When Ni2LaBO6 (#155) is calculated with PBE+U, the calculated band gap is 0.00 eV. We ran PBE on Ni3Pt3Ge2Si (#6) (-4.5% biaxial (001) strain at constant perpendicular cell length) and found that its density of states within about 0.2 eV of the Fermi level is 0.228 states/eV per atom. We ran PBE on AuPd2 (#71) and found that its density of states within about 0.2 eV of the Fermi level is 1.378 states/eV per atom. We ran PBEsol on AlIn2Sc3N6 (#156) (remark: doubtful: it includes the strain energy of another functional's geometry) and found that its energy of formation is -1.06 eV per atom. When ReSeTe (#164) is calculated with PBE+D3(BJ), the density of states within about 0.2 eV of the Fermi level is 0.743 states/eV per atom. When AlH3 (Pnnm) (-1% uniaxial strain along [100]) is calculated with PBEsol (remark: without LO-TO splitting), the top optical phonon is 2058 cm⁻¹. We ran PBE on FeB-type NiY (#62) ([010]–[001] shear strain: +2.25%) and found that its density of states within about 0.2 eV of the Fermi level is 0.752 states/eV per atom, its energy relative to the unstrained cell is 1.111 meV/atom and its shear stress is 0.848 GPa. When Na2HCl (#166) (+0.5% equibiaxial strain in (10-10)) is calculated with PBE, the static permittivity is 10.5.